{"formula": "Pt2LiZn", "sg": "P4/mmm", "xc": "PET-OMAD-S (machine-learned potential)", "elastic stiffness coefficient c44 [GPa]": 84.59, "Poisson's ratio (Hill)": 0.329, "polycrystalline longitudinal sound velocity [km/s]": 3.932, "polycrystalline transverse sound velocity [km/s]": 1.985, "Debye temperature (elastic) [K]": 280.9}